{"formula": "AlTi2O5", "sg": "Cmcm", "case": "(023) surface, ending in O over 2 O", "xc": "r2SCAN", "tensile surface stress averaged over directions [N/m]": 2.8}
{"formula": "tetragonal AuBe₁₂ (1 0 0)", "sg": "I4/mmm", "case": "top layer Be, then Be and 4 Be", "xc": "r2SCAN", "work function [eV]": 4.74}
{"formula": "rhombohedral SrNi(SeO₄)₂ (101̄4)", "sg": "R3̄", "case": "top layer O, then O and O, from the bulk band edges", "xc": "r²SCAN+U", "ionization energy [eV]": 8.00}
{"formula": "CaFe2(P2O7)2", "sg": "P-1", "case": "(112) surface, ending in O over O and O, from the bulk band edges", "xc": "r²SCAN+U", "ionization energy [eV]": 9.11}
{"formula": "orthorhombic perovskite calcium titanium oxide (1 0 0)", "case": "top layer 2 O, then Ca", "xc": "r2SCAN", "outer atoms move out from slab middle (O) [Å]": -0.21}
{"formula": "triclinic Nb₂S₉", "sg": "P1̄", "case": "Cl-for-S substitution (Cl(S)), Wyckoff 2i, at 0.4 0.09 0.21 in direct coordinates", "xc": "r²SCAN+rVV10 with HSE06 band edges", "zero phonon line (electron capture at charge 0) [eV]": 1.35, "relaxation energy (electron capture at charge 0) [eV]": 0.19, "mean phonon energy (electron capture at charge 0) [meV]": 34, "lower bound on the Huang Rhys factor (electron capture at charge 0)": 5.5, "classical barrier to nonradiative capture (electron capture at charge 0) [eV]": 1.84, "emission peak if radiative (electron capture at charge 0) [eV]": 1.17}
{"formula": "TbSF", "sg": "P4/nmm", "case": "V on Tb's site, in the growth that favours it most", "xc": "r²SCAN with HSE06 band edges", "formation energy with Fermi level in mid gap [eV]": 1.63}
{"formula": "rhombohedral Cr₃N₂ (011̄2)", "sg": "R3̄c", "case": "top layer Cr, then N", "xc": "r2SCAN", "work function [eV]": 3.78}
{"formula": "orthorhombic BaCoF₅ (1 0 0)", "sg": "P2₁2₁2₁", "case": "top layer F, then F (out of CoF), Ba, Co (out of CoF) and F", "xc": "r²SCAN+U", "surface energy [J/m²]": 0.54}
{"formula": "Sc2O3", "case": "O migration by the vacancy mechanism, bixbyite, charge +2", "xc": "RPA+ on r²SCAN's orbitals", "remark": "not checked against measurements", "migration barrier (one hop, over the third shortest distance, 2.84 Å) [eV]": 0.61}
{"formula": "indium(III) phosphide", "case": "diffusion of interstitial Ni, zinc-blende, q=0", "xc": "HSE06", "migration barrier (in all three dimensions) [eV]": 0.80}
{"formula": "Mg3TeSe2", "sg": "#9", "case": "Sm dopant on a Mg site, 4a position (0.03, 0.24, 0.5), optimal growth conditions for forming this defect", "xc": "r²SCAN+rVV10 with HSE06 band edges", "remark": "further charges may be stable", "formation energy with Fermi level at valence band top (charge +1) [eV]": -1.00, "formation energy with Fermi level at valence band top (charge 0) [eV]": 1.65, "formation energy with Fermi level at valence band top (charge -1) [eV]": 5.53}